Q³ α-cristobalite SiO2(101) surface (4.9 SiOH nm⁻²), band of the O-H stretch of hydrogen-bonded OH bonded to Si (one mode per cell) at the reacting site before the step O-HfCl3* + NH3 → O-HfCl2(NH2)* + HCl (earlier: HfCl4 binds at O-H and loses Cl as HCl), 1.6 nm² per periodic cell by r2SCAN+rVV10 -> mean length of the stretching bonds 0.969 Å, Cartesian force constant between the bond's two atoms (along the bond) 45.3 eV/Å², hydrogen-bond length from H to Cl 2.26 Å